When the (0001) surface of Pd3Zn2Al2 (R-3m) (13.6 Å film) is calculated with PBEsol, the surface energy is 1.29 J/m2.
When a (110)-oriented surface of CaPtAl$_{4}$ (Cmcm) (slab thickness = 4.0 Å) is calculated with MS0 (remark: doubtful: it includes the strain energy of another functional's geometry), the surface energy is 1.32 J/m2.
We ran r²SCAN on Mg$_{7}$In$_{2}$ (P$\bar{3}$1m) and found that its lattice constant a is 5.522 Å and its lattice constant c is 7.745 Å.
We ran PBEsol+DMFT on SrCaNb2O6 (I-42m) and found that its largest lasting moment of a d shell in the paramagnet is 0.210 μB and its largest instantaneous moment of a d shell is 1.498 μB.
We ran LDA on a neutral Sb vacancy in Hf3Zr3CoSb2 (P-62m) (27-atom cell) and found that its density of states within about 0.4 eV of the Fermi level is 1.001 states/eV per atom.
When Sc substituting for La in Ba2LaFeO6 (Fm-3m) (1 in 4) is calculated with vdW-DF2, the calculated gap between filled and empty levels is 0.197 eV.
When a (0001)-oriented surface of Au$_{2}$Cu$_{3}$ (R$\bar{3}$m) (slab thickness = 3.6 Å) is calculated with HSE06 (remark: doubtful: the k-mesh, or the interpolation on it, may be too coarse), the density of states within about 0.2 eV of the Fermi level is 0.414 states/eV per atom.
We ran r²SCAN on CaPt4Ag (F-43m) and found that its density of states within about 0.4 eV of the Fermi level is 0.506 states/eV per atom.
When the (11-20) surface of V4GaGeC2 (P-6m2) (4.4 Å film) is calculated with PBEsol, the density of states within about 0.2 eV of the Fermi level is 0.462 states/eV per atom.
We ran PET-MAD-S 1.6 (machine-learned potential) on TiZnGa (P63/mmc) and found that its elastic constant C44 is 72.51 GPa, its Poisson's ratio (Hill average) is 0.239, its longitudinal speed of sound in a polycrystal is 5.280 km/s, its transverse speed of sound in a polycrystal is 3.093 km/s and its elastic Debye temperature is 412.4 K.
We ran r²SCAN-L on Ni$_{15}$RhAl$_{16}$ (Fm$\bar{3}$m) and found that its density of states within about 0.4 eV of the Fermi level is 0.442 states/eV per atom.
We ran rMS-RPBEl on a P$_{\mathrm{C}}$ center in Cs$_{2}$MnFeC$_{6}$N$_{6}$ (I4/mmm) (site fraction 1/12) (remark: doubtful: it includes the strain energy of another functional's geometry) and found that its substitution energy is 1.15 eV.
We ran SevenNet-l3i5+D3(BJ) (machine-learned potential) on Pb$_{2}$ScBiO$_{6}$ (R$\bar{3}$) and found that its formation energy is -1.71 eV/atom.
We ran PBEsol on the (11-20) surface of BaSrIrGa (R3m) (6.5 Å film) and found that its surface energy is 0.70 J/m2.
When an ultrathin sheet of HfSTe (P2/m) (N = 4 layers) is calculated with rVV10, the work function is 5.11 eV.
We ran PBEsol on Ru$_{2}$Ni$_{3}$Cu$_{2}$ (R$\bar{3}$m) and found that its formation energy is 0.14 eV/atom.
We ran EAM (force field) on MgNi2Cu3 (R-3m) (remark: doubtful: it relaxed to a cell whose proportions differ from the given one's by over 8%) and found that its elastic constant C44 is 27.37 GPa, its Poisson's ratio (Hill average) is 0.398, its longitudinal speed of sound in a polycrystal is 4.826 km/s, its transverse speed of sound in a polycrystal is 1.991 km/s and its elastic Debye temperature is 279.4 K.
When Hf substituting for Ta (site 2 of 2) in ZrTiTa2Si8 (Pmm2) (1 in 8) is calculated with PBEsol, the density of states within about 0.4 eV of the Fermi level is 0.396 states/eV per atom.
When a (111)-oriented surface of nickel (Fm$\bar{3}$m) (slab thickness = 12.0 Å) is calculated with CHGNet 0.3.0 (machine-learned potential), the surface energy is 1.72 J/m2. In the lab, Ni (Fm-3m) shows a mean surface energy of 1.94 J/m² (at melting point, in vacuum, zero creep).
When a neutral Au vacancy in Y4Rh3Au (P4/mmm) (32-atom cell) is calculated with r²SCAN, the density of states within about 0.4 eV of the Fermi level is 0.555 states/eV per atom.
When Ba$_{2}$PoMnO$_{6}$ (Fm$\bar{3}$m) is calculated with r²SCAN+rVV10 (remark: not the ground state), the hole mass (harmonic mean over directions) is 0.158 m_e and the largest spin moment on one atom is 2.734 μB.
When Li$_{2}$AlPt$_{3}$Pd$_{6}$ (C2/m) is calculated with WC, the density of states within about 0.4 eV of the Fermi level is 0.776 states/eV per atom.
When a v$_{\mathrm{Fe}}^{×}$ center (8-fold site) in VFe$_{4}$Al$_{3}$ (P4/mmm) (supercell size: 32 atoms) is calculated with PBEsol, the density of states within about 0.4 eV of the Fermi level is 0.810 states/eV per atom, the spin polarisation near the Fermi level is -35.58 % and the largest spin moment on one atom is 0.841 μB.
We ran r²SCAN on a neutral Y vacancy in Y4FeGa12 (Im-3m) (34-atom cell) and found that its mean outward shift of the defect site's first shell of neighbours is -0.172 Å and its largest shift of a host atom is 0.211 Å.